Simulation summary

monoclinic PbSi4O9 (#5) | WC | calculated minimum direct band gap: 3.474 eV